Computed values

crystal, space group, theory, formation energy [eV per atom]
BaZn2P2, Pnma, HSE, -0.8